Calculated properties

| crystal | system | theory | remark | result |
|---|---|---|---|---|
| diamond-cubic Ge | N–vacancy pair, at the measured lattice, charge -2, spin 1/2, about Cs symmetry, nucleus: Ge with 4 Ge at 2.45 to 2.47 Å, 4.32 Å from the atom with the most spin, mean of 2 alike | r²SCAN on HSE06 geometries | probably depends on the cell's size; sensitive to the k-mesh; the isotropic part lacks core polarization | isotropic ⁷³Ge hyperfine constant -4.86 MHz; ⁷³Ge anisotropic hf coupling A_aniso (A∥ = A_iso + 2A_aniso) -1.00 MHz |
| bilayer of a-Hf₀.₅Zr₀.₅O₂ on top of a-SiO₂ | O atom (bonded to 2 Zr at 2.04 to 2.12 Å and 1 Hf at 2.21 Å; 3.5 Å from the defect's centre; 1.3 Å into the amorphous Hf0.5Zr0.5O2 from the interface) at an O vacancy (charge +2; 2.7 Å into the amorphous Hf0.5Zr0.5O2 from the interface) in a stack | HSE06 | one small model of the interface; includes a wider rearrangement of the stack; atoms move off their sites | IAO partial charge on O in the ground state -0.80 e |
| HF/H₃O⁺ pathway for Si–O cleavage of the SiO_xN_y model cluster Si(OH)₃-OSi(NH₂)₃ in water | 3 further explicit waters, etchant at 1 mol/L, its parts already together, an alternative to the lowest path found, associative path | LC-ωPBE-D3(BJ)/SMD//B3LYP-D4 | this method missed its lab check | ΔG‡ at 25 °C (maximum rise in G from the reactants or any prior minimum) 34.4 kJ/mol |
| bare (111)-oriented gold surface | surface Au atom (bonded to 9 Au, and to Mo of the adsorbate; level with the adsorbate-free surface's top heavy atom; Au-Au 2.78 to 2.98 Å, Au-adsorbate Mo 2.64 Å) beside the adsorbed product of the step MoCl5 → MoCl4* + Cl*, coverage 0.86 per nm² | r²SCAN on r²SCAN+rVV10 geometries | the real surface's full reconstruction is left out; the product may have lower forms | net Bader charge of the gold atom in the ground state -0.20 e; Bader atomic charge q(Au) in the core-hole final state, hole charge counted 0.10 e |
| gaseous MoO2EtCl | name: chloro(ethyl)dioxomolybdenum | G0W0@ωB97X-D3(BJ)//ωB97X-D3(BJ) | not checked against measurements | ionisation energy of occupied level 7, counted from the highest, degenerate levels grouped 13.6 eV; ionisation energy of occupied level 8, counted from the highest, degenerate levels grouped 14.2 eV; ionisation energy of occupied level 9, counted from the highest, degenerate levels grouped 14.4 eV; ionisation energy of occupied level 10, counted from the highest, degenerate levels grouped 14.6 eV; ionisation energy of occupied level 11, counted from the highest, degenerate levels grouped 15.0 eV; ionisation energy of occupied level 12, counted from the highest, degenerate levels grouped 15.4 eV |
| Ir(111) with no preadsorbed species | band of the in-plane vibration of H bonded to three Ir (the lower in wavenumber of 2 such; one mode per cell) at the reacting site before the step F* + H* → HF (earlier: HF dissociates at a bond to H), 1.0 nm² cell | rev-vdW-DF2 | not checked against measurements | per-cell infrared absorption intensity for light polarized normal to the surface 0.0 km/mol |
| amorphous In-Ga oxide (In:Ga = 1:2) | 48 Ga atoms, defect-free, quenched sample 4 | LAK on r²SCAN geometries | such values missed their lab check; a learned potential made the glass | all-site mean magnitude of C_Q (eQV_zz/h) for ⁷¹Ga 16.9 MHz; average magnitude of C_Q(⁷¹Ga) for the 26 Ga atoms bonded to 4 O 18.5 MHz; average magnitude of C_Q(⁷¹Ga) for the 19 Ga atoms bonded to 5 O 15.8 MHz; average magnitude of C_Q(⁷¹Ga) for the 3 Ga atoms bonded to 6 O 9.5 MHz |
| B substituted at the Pd position in non-crystalline Pd₈₀Si₂₀ | mean over sites | r2SCAN | not checked against measurements; a learned potential made the glass | E_sub with μ_B and μ_Pd set to the bulk elements 1.22 eV |